Calculated properties

Calculations on ordered SrZr0.25Ti0.75O3 (No. 47) with r2SCAN yield an electron density-of-states effective mass of 2.2 m_0, a conduction-band effective DOS at 300 K of 8.4e+19 cm^-3, an energy separation to the next conduction band of 0.00 eV, a hole effective mass of 2.3 m_0, a valence-band density-of-states effective mass of 3.8 m_0 and an effective DOS Nv (T = 300 K) of 1.8e+20 cm^-3. Calculations on Ga2P3O9F3 (No. 176) with r2SCAN yield an electron density-of-states effective mass of 0.56 m_0, a conduction-band effective DOS at 300 K of 1e+19 cm^-3, an energy separation to the next conduction band of 1.20 eV, a hole effective mass of 25 m_0, a valence-band density-of-states effective mass of 20 m_0 and an effective DOS Nv (T = 300 K) of 2.3e+21 cm^-3. Calculations on GdBi3V4O16 (No. 21) with r2SCAN yield an electron density-of-states effective mass of 8.1 m_0, a conduction-band effective DOS at 300 K of 5.7e+20 cm^-3, a ΔE to next CB (same spin) of 0.04 eV, a ΔE from CBM to opposite-spin CBM of 0.00 eV, a hole effective mass of 1.8 m_0 and a valence-band density-of-states effective mass of 3.3 m_0. Calculations on Sr4Bi6Se13 (No. 11) with r2SCAN+rVV10 yield an electron density-of-states effective mass of 0.40 m_0, a conduction-band effective DOS at 300 K of 6.2e+18 cm^-3, an energy separation to the next conduction band of 0.17 eV, a hole effective mass of 0.35 m_0, a valence-band density-of-states effective mass of 0.54 m_0 and an effective DOS Nv (T = 300 K) of 1e+19 cm^-3. With r2SCAN, we obtain for Sb3O4Cl (No. 13) an electron density-of-states effective mass of 1.6 m_0, a conduction-band effective DOS at 300 K of 5e+19 cm^-3, an energy separation to the next conduction band of 0.03 eV, a hole effective mass of 3.4 m_0, a valence-band density-of-states effective mass of 5.0 m_0 and an effective DOS Nv (T = 300 K) of 2.8e+20 cm^-3. Calculations on CsLuUS5 (No. 63) with r2SCAN+rVV10 yield an electron density-of-states effective mass of 7.6 m_0, a conduction-band effective DOS at 300 K of 5.3e+20 cm^-3, a ΔE to next CB (same spin) of 0.03 eV, a hole effective mass of 3.7 m_0, a valence-band density-of-states effective mass of 5.3 m_0 and an effective DOS Nv (T = 300 K) of 3e+20 cm^-3. Calculations on C14H20CoN10O8 (No. 2) with r2SCAN+rVV10 yield an electron density-of-states effective mass of 13 m_0, a conduction-band effective DOS at 300 K of 1.2e+21 cm^-3, a ΔE to next CB (same spin) of 0.63 eV, a ΔE from CBM to opposite-spin CBM of 0.67 eV, a valence-band density-of-states effective mass of 11 m_0 and an effective DOS Nv (T = 300 K) of 9.2e+20 cm^-3. Calculations on SeS2 (No. 1) with r2SCAN+rVV10 yield an electron density-of-states effective mass of 3.7 m_0, a conduction-band effective DOS at 300 K of 1.8e+20 cm^-3, an energy separation to the next conduction band of 0.45 eV, a hole effective mass of 1.6 m_0, a valence-band density-of-states effective mass of 2.2 m_0 and an effective DOS Nv (T = 300 K) of 8.1e+19 cm^-3. With r2SCAN+rVV10, we obtain for KSb (No. 14) an electron density-of-states effective mass of 0.77 m_0, a conduction-band effective DOS at 300 K of 1.7e+19 cm^-3, an energy separation to the next conduction band of 0.36 eV, a hole effective mass of 2.1 m_0, a valence-band density-of-states effective mass of 3.4 m_0 and an effective DOS Nv (T = 300 K) of 1.5e+20 cm^-3. With r2SCAN+rVV10, we obtain for half-Heusler LiCdSb an electron density-of-states effective mass of 0.069 m_0, a conduction-band effective DOS at 300 K of 4.6e+17 cm^-3, an energy separation to the next conduction band of 1.91 eV, a hole effective mass of 0.28 m_0, a valence-band density-of-states effective mass of 1.0 m_0 and an effective DOS Nv (T = 300 K) of 2.6e+19 cm^-3. Calculations on NaMgMnBr5 (No. 15) with r2SCAN+U+rVV10 yield an electron density-of-states effective mass of 0.39 m_0, a conduction-band effective DOS at 300 K of 6.1e+18 cm^-3, a ΔE to next CB (same spin) of 0.23 eV, a hole effective mass of 4.2 m_0, a valence-band density-of-states effective mass of 8.1 m_0 and an effective DOS Nv (T = 300 K) of 5.8e+20 cm^-3. With r2SCAN, we obtain for ximengite (BiPO4) an electron density-of-states effective mass of 2.1 m_0, a conduction-band effective DOS at 300 K of 7.8e+19 cm^-3, an energy separation to the next conduction band of 0.18 eV, a hole effective mass of 3.8 m_0, a valence-band density-of-states effective mass of 6.1 m_0 and an effective DOS Nv (T = 300 K) of 3.8e+20 cm^-3. With r2SCAN+rVV10, we obtain for RbCuMgSe2 (No. 67) an electron density-of-states effective mass of 0.55 m_0, a conduction-band effective DOS at 300 K of 1e+19 cm^-3, an energy separation to the next conduction band of 0.09 eV, a hole effective mass of 1.6 m_0, a valence-band density-of-states effective mass of 2.9 m_0 and an effective DOS Nv (T = 300 K) of 1.2e+20 cm^-3. With r2SCAN, we obtain for Y6CrGe2S14 (No. 1) an electron density-of-states effective mass of 7.4 m_0, a conduction-band effective DOS at 300 K of 5.1e+20 cm^-3, a ΔE to next CB (same spin) of 0.01 eV, a hole effective mass of 20 m_0, a valence-band density-of-states effective mass of 7.0 m_0 and an effective DOS Nv (T = 300 K) of 4.6e+20 cm^-3. Calculations on Cs2PtICl3 (No. 38) with r2SCAN+rVV10 yield an electron density-of-states effective mass of 1.5 m_0, a conduction-band effective DOS at 300 K of 4.4e+19 cm^-3, an energy separation to the next conduction band of 2.66 eV, a hole effective mass of 4.7 m_0, a valence-band density-of-states effective mass of 5.6 m_0 and an effective DOS Nv (T = 300 K) of 3.4e+20 cm^-3. With r2SCAN+U, we obtain for GdAg2FeO4 (No. 164) an electron density-of-states effective mass of 6.8 m_0, a conduction-band effective DOS at 300 K of 4.4e+20 cm^-3, a ΔE to next CB (same spin) of 0.06 eV, a hole effective mass of 2.4 m_0, a valence-band density-of-states effective mass of 2.9 m_0 and an effective DOS Nv (T = 300 K) of 1.3e+20 cm^-3. Calculations on Pu3PN3 (R-3) with r2SCAN yield an electron density-of-states effective mass of 1.4 m_0, a conduction-band effective DOS at 300 K of 4.4e+19 cm^-3, a ΔE to next CB (same spin) of 0.17 eV, a ΔE from CBM to opposite-spin CBM of 0.78 eV, a hole effective mass of 4.5 m_0 and a valence-band density-of-states effective mass of 2.4 m_0. With r2SCAN+rVV10, we obtain for Rb4AgCl6 (No. 128) an electron density-of-states effective mass of 6.8 m_0, a conduction-band effective DOS at 300 K of 4.5e+20 cm^-3, a ΔE to next CB (same spin) of 4.27 eV, a hole effective mass of 3.9 m_0, a valence-band density-of-states effective mass of 6.9 m_0 and an effective DOS Nv (T = 300 K) of 4.6e+20 cm^-3. With r2SCAN, we obtain for Cs3Pb2PaO6 (No. 164) an electron density-of-states effective mass of 5.0 m_0, a conduction-band effective DOS at 300 K of 2.8e+20 cm^-3, an energy separation to the next conduction band of 0.33 eV, a hole effective mass of 2.0 m_0, a valence-band density-of-states effective mass of 6.2 m_0 and an effective DOS Nv (T = 300 K) of 3.9e+20 cm^-3. With r2SCAN+U, we obtain for Ba2GaMoO6 (No. 139) an electron density-of-states effective mass of 3.3 m_0, a conduction-band effective DOS at 300 K of 1.5e+20 cm^-3, a ΔE to next CB (same spin) of 0.18 eV, a hole effective mass of 3.9 m_0, a valence-band density-of-states effective mass of 3.4 m_0 and an effective DOS Nv (T = 300 K) of 1.6e+20 cm^-3. With r2SCAN+rVV10, we obtain for RbKBeBr4 (P21/m) an electron density-of-states effective mass of 0.35 m_0, a conduction-band effective DOS at 300 K of 5.3e+18 cm^-3, an energy separation to the next conduction band of 1.25 eV, a hole effective mass of 1.6 m_0, a valence-band density-of-states effective mass of 5.9 m_0 and an effective DOS Nv (T = 300 K) of 3.6e+20 cm^-3. Calculations on NaCdGaF6 (P-31c) with r2SCAN yield an electron density-of-states effective mass of 0.51 m_0, a conduction-band effective DOS at 300 K of 9.1e+18 cm^-3, an energy separation to the next conduction band of 1.75 eV, a hole effective mass of 3.6 m_0, a valence-band density-of-states effective mass of 13 m_0 and an effective DOS Nv (T = 300 K) of 1.1e+21 cm^-3. Calculations on C15H13NO2 (No. 2) with r2SCAN+rVV10 yield an electron density-of-states effective mass of 6.1 m_0, a conduction-band effective DOS at 300 K of 3.8e+20 cm^-3, an energy separation to the next conduction band of 0.19 eV, a hole effective mass of 5.0 m_0, a valence-band density-of-states effective mass of 5.1 m_0 and an effective DOS Nv (T = 300 K) of 2.9e+20 cm^-3. With r2SCAN, we obtain for Hf2Pt2GaSb (No. 122) an electron density-of-states effective mass of 0.98 m_0, a conduction-band effective DOS at 300 K of 2.4e+19 cm^-3, an energy separation to the next conduction band of 0.00 eV, a hole effective mass of 0.74 m_0, a valence-band density-of-states effective mass of 3.0 m_0 and an effective DOS Nv (T = 300 K) of 1.3e+20 cm^-3.